- tetragonal rutile VO₂, Ru atom occupying a vanadium lattice site (Ru_{V}), site fraction 1/8: PBE (remark: doubtful: it includes the strain energy of another functional's geometry) substitution energy 4.01 eV
- NaNO2 [Imm2], P substituting for O, 1 in 16: SevenNet-0 (machine-learned potential) substitution energy 3.34 eV